First-principles data

With B3LYP-D4/C-PCM, we obtain for the transition state in the aqueous cleavage of the Ge-H bond of GeH(GeH3)(OH)-H (a cluster model of germanium) by HF2⁻ (3 further explicit waters, etchant at 1 mol/L, direct path with no adduct; at this point: Ge-F forms, Ge-H breaks and H transfer) a Ge-H distance (bond to the leaving group) of 1.931 Å, a magnitude of the imaginary frequency of 498 cm-1, a Ge-F distance (forming bond) of 1.956 Å and an angle between the forming bond and the bond to the leaving group of 177 degrees.

With LAK on r2SCAN geometries, we obtain for an O atom (bonded to 4 In at 2.16 to 2.48 Å) in amorphous In-Zn oxide (In:Zn = 1:1) (defect-free, quenched sample 2) (remark: such values missed their lab check; a learned potential made the glass) a quadrupole coupling C_Q of ¹⁷O of 2.54 MHz.

Calculations on AlH(CH3)2I* + TaI4* → Al(CH3)2I* + TaHI4* on Al3Ta(110) (Al termination) with RPBE//rev-vdW-DF2 (remark: this method puts whole depositions too far uphill) yield a reaction energy (each species adsorbed separately) of 0.13 eV.

With r2SCAN+rVV10, we obtain for AlMe2Cl adsorbed on amorphous SiO2 with 4.1 F per nm² (coverage 0.69 × 10¹⁴ cm⁻², molecular state) (remark: one small patch, and a learned potential made the glass; the surface is metastable, as it has a lower form; at best metastable, as a reacted form is lower in r2SCAN+rVV10) a shortest bond from adsorbate Al to surface F of 2.13 Å and a largest change in Al-Cl bond length on adsorption of 0.033 Å.

With HSE06-D3//r2SCAN+rVV10, we obtain for NH3 adsorbed on α-Al2O3(0001) fluorinated to 5.1 terminal (μ1) F and 5.1 bridging F per nm² (coverage 0.73 × 10¹⁴ cm⁻², molecular state) (remark: not checked against measurements; a bond of the surface opens) an adsorption energy (negative if bound) of -1.65 eV.

Calculations on adsorbed Ti(C6H6)2 on the Si termination of C49-TiSi2(021) (indexed with a < c < b) with rev-vdW-DF2 yield a longest Ti-C bond length within the adsorbate of 2.33 Å and a longest C-C bond length within the adsorbate of 1.43 Å.

Calculations on the gas-phase ligand exchange Cu(dmap)2 + BH3 → CuH(dmap) + BH2OCH(CH2N(CH3)2)(CH3) (dmap: 1-dimethylamino-2-propoxide) with r2SCAN-D4//ωB97X-D3(BJ) (remark: not checked against measurements) yield a transition-state enthalpy at 298 K (relative to the separated reactants, doublet path, step 2 of 2) of -68.4 kJ/mol.

Calculations on the reaction of [Ru(NH3)2(H2O)4]³⁺ with NH3 in water to yield [Ru(NH3)3(H2O)3]³⁺ and H2O with LC-ωPBE-D3(BJ)/SMD//B3LYP-D4 with no outer waters (remark: the same calculation in ωB97M-V/SMD missed its lab check; the method's mean absolute error on like measurements is 8.8 log units) yield a log10 of the binding constant at 25 °C of 10.8.

Calculations on the reaction IrO(hfac)* → Ir(hfac)* + O* on Ir(211) (hfac: hexafluoroacetylacetonate) with harmonic transition-state theory on r2SCAN+rVV10//rev-vdW-DF2 (remark: the same calculation in rev-vdW-DF2 missed its lab check on barriers) yield a log10 of the forward rate constant in s⁻¹ (200 °C) of 5.1, a log10 of the forward rate constant in s⁻¹ (300 °C) of 6.2, a log10 of the forward rate constant in s⁻¹ (400 °C) of 7.0 and a log10 of the backward rate constant in s⁻¹ (300 °C, per site at unit coverages) of 0.6.

Calculations on La-doped anatase TiO2 with 2 La substituting for Ti and 1 oxygen vacancy per 24 formula units (lowest-energy config. found, stress = 0, s.g. Pmm2, ideal-anatase axes a ≤ b) with PBEsol on r2SCAN+rVV10 geometries (remark: not checked against measurements; the anatase cell is partly reconstructed; its symmetry isn't settled) yield a mean Born effective charge of O along a of -3.13 e, a mean Born effective charge of O along b of -3.04 e and a mean Born effective charge of O along c of -2.79 e.

Calculations on Na on Ga's site in α-Ga2O3 (R-3c) (charge -2, no free-carrier scattering, 1e20 defects/cm³) with r2SCAN + T-matrix and Boltzmann transport (remark: this method missed its lab check on dopants that give free carriers) yield a mean phonon-defect scattering rate from the mass change alone (1.5 THz) of 0.10 ns⁻¹, a mean phonon-defect scattering rate from the mass change alone (2 THz) of 0.32 ns⁻¹, a mean phonon-defect scattering rate from the mass change alone (3 THz) of 1.8 ns⁻¹, a mean phonon-defect scattering rate from the mass change alone (4 THz) of 8.7 ns⁻¹, a mean phonon-defect scattering rate from the mass change alone (6 THz) of 38 ns⁻¹ and a mean phonon-defect scattering rate from the mass change alone (8 THz) of 50 ns⁻¹.

With PBEsol, we obtain for a single Co adatom on Cu(111) with In in a quarter of its top layer (remark: the same calculation in r2SCAN+rVV10 missed its lab check on metal adatoms; the added element's arrangement is assumed) an adsorption energy from the free atom (negative if bound) of -3.748 eV.

With r²SCAN, we obtain for Cu at the Σ3 symmetric tilt boundary with (111) boundary plane and [1-10] tilt axis in fcc Al (site of lowest segregation energy, one solute atom per 0.83 nm²) a shortest Cu-Al distance from the solute of 2.78 Å, a Bader charge of the Cu solute of -0.82 e and a Voronoi volume of the Cu solute of 15.3 Å³.

Calculations on a Ga-vacancy complex in c-Si (charge -1, spin 1, about C3v symmetry, nucleus: Si with 3 Si at 2.37 Å, with the most spin, mean of 3 alike) with PBEsol on HSE06 geometries (remark: the isotropic part lacks core polarization) yield an isotropic ²⁹Si hyperfine coupling a of -191 MHz and an axial ²⁹Si hyperfine coupling b (A∥ = a + 2b) of -14.4 MHz.

Calculations on a Zn atom (bonded to 4 O at 1.92 to 2.13 Å) in amorphous In-Ga-Zn oxide (In:Ga:Zn = 1:3:2) (defect-free, quenched sample 5) with LAK on r2SCAN geometries (remark: such values missed their lab check; a learned potential made the glass) yield a quadrupole coupling C_Q of ⁶⁷Zn of 22.4 MHz.

Calculations on C2H2 on the (111) surface of nickel with optB88-vdW//rev-vdW-DF2 (remark: the same calculation in rev-vdW-DF2 missed its lab check on binding energies) yield a harmonic free energy of adsorption at 10 Pa (200 °C) of -1.42 eV, a harmonic free energy of adsorption at 10 Pa (300 °C) of -1.16 eV and a harmonic free energy of adsorption at 10 Pa (400 °C) of -0.91 eV.

Calculations on the reaction MoCl5 → MoCl4* + Cl* at a full inhibitor layer of p-toluidine (bound by toluidine → C7H8N* + ½ H2; 2.0 per nm²) on Mo (110), bare (1.54 nm² supercell, gas pressure 10 Pa) with transition-state theory on optB88-vdW//r2SCAN+rVV10 (remark: not checked against measurements; no saddle was found; the adsorbed precursor is ionized, so this holds only at about one per cell; the inhibitors move aside, over an unknown barrier; the product can fall back, so it assumes a further step that takes 1 s; the products lie above the transition state; with estimated vibrations) yield a log10 of the net rate per site in s⁻¹, ignoring competing reactions (250 °C) of -4.3, a log10 of the net rate per site in s⁻¹, ignoring competing reactions (400 °C) of -3.6 and a log10 of the net rate per site in s⁻¹, ignoring competing reactions (550 °C) of -3.1.

Calculations on an O atom (bonded to 1 In and 2 Ga; 2.94 Å from the defect) at an O vacancy holding two H (charge +2; as one H on metal and a hydroxyl; the missing O was bonded to 2 In and 2 Zn; nearest metals In at 1.9 Å, In at 2.1 Å, Zn at 2.4 Å, Zn at 3.1 Å and Ga at 3.6 Å) in low-density amorphous InGaZnO4 (5.53 g/cm³) with r²SCAN (remark: such values missed their lab check; a learned potential made the glass) yield a quadrupole coupling C_Q of ¹⁷O of 5.91 MHz and a field-gradient asymmetry η of 0.29.

Calculations on the aqueous conversion of [Co(C2H3N3)(H2O)5]²⁺ (octahedral, quartet, ligand bound by 1 ring N, protonated at ring N) to [Co(C2H3N3)(H2O)4]²⁺ (trigonal bipyramidal, quartet, ligand bound by 1 ring N, protonated at ring N) (balanced by liquid water; ligand, in any protonation state: 1,2,3-triazole) with ωB97M-V/SMD//B3LYP-D4 with no outer waters (remark: not checked against measurements) yield a standard Gibbs energy change at 25 °C of 20.0 kJ/mol.

With HSE06 on r2SCAN+rVV10 geometries, we obtain for vacancy-compensated Ba-doped Pca2₁ ZrO2, Ba on 3.12% of cation sites and vacancies on 1.56% of O sites ((111) epitaxial film, biaxial strain of +2%, alloy modelled by one Zr31BaO63 SQS, spatially uniform switching by oxygen transit through the metal planes, via Pbcm) (remark: not checked against measurements) a switching barrier of 167.4 meV per formula unit.

With LC-ωPBE, we obtain for a C dangling bond (backed by three Si) near the interface of nitrided SiO2 on 4H-SiC(11-20) (0.7 Å into the 4H-SiC from interface 2, total charge 0, reaction: C• + H2 → C-H + H) (remark: one path at one site in one model; the same calculation in HSE06 missed its lab check) a forward barrier of 0.67 eV, a reverse barrier of 0.70 eV and a reaction energy (final less initial state) of -0.03 eV.

With B3LYP-D4/C-PCM with no outer waters, we obtain for aqueous-phase [Al(NH2OH)(H2O)5]3+ (octahedral, singlet, ligand bound by 1 O on N, protonated at amine N; ligand, in any protonation state: hydroxylamine) a highest harmonic wavenumber of 3802 cm-1.

Calculations on trifluoroacetylacetone (enol) adsorbed on bare anatase TiO2(101) (coverage 0.86 × 10¹⁴ cm⁻², molecular state) with ωB97M-V//r2SCAN+rVV10 (remark: not checked against measurements) yield an adsorption energy (negative if bound) of -1.31 eV.

Calculations on the aqueous-phase hydrolysis of the Ga-P linkage by H3O⁺ in the GaCl2(H2O)-PH2 cluster representing GaP (3 additional explicit water molecules, 1 M etchant, hydrolysis) with ωB97M-V/SMD//B3LYP-D4 (remark: this method missed its lab check; includes the metal's uptake of water; the metal may hold too few waters) yield an electronic energy of the reactant complex relative to the separated reactants of -47.0 kJ/mol, an electronic energy of the first transition state relative to the separated reactants (H transfer) of 2.7 kJ/mol, an electronic energy of the intermediate relative to the separated reactants (with the bond whole and no new group other than water on the metal) of -47.1 kJ/mol, an electronic energy of the second transition state relative to the separated reactants (Ga-P breaks) of -39.3 kJ/mol and an electronic energy of the product complex relative to the separated reactants of -49.4 kJ/mol.